[r2SCAN+rVV10] MgCd3Ge2Te3Se3 (#160): K0 = 46 GPa
[r²SCAN] Cs2CrTe2 (#72): K0 = 15 GPa
[r²SCAN] AuS (C2/m): K0 = 23 GPa
[r2SCAN+rVV10] Pr2O2Se (#164): K0 = 108 GPa
[GGA-PBEsol] TlSbO2 (#57): K0 = 21 GPa
[r²SCAN] Sc2CuN (#107): K0 = 134 GPa
[r2SCAN+rVV10] Zr2Ni2InBi (#122): K0 = 125 GPa
[r²SCAN] WO3 (#157): K0 = 133 GPa [observed: WO3 (P21/c): bulk modulus 27 GPa]